Q: What does RPBE give for Zr diffusion in bulk Ir (remark: the same calculation in r2SCAN missed its lab check)?
A: The energy of the substitutional Zr above the most stable state of Zr there is 0.00 eV and the energy of the pair of substitutional Zr and a vacancy on Ir sites above the most stable state of Zr there is 1.42 eV.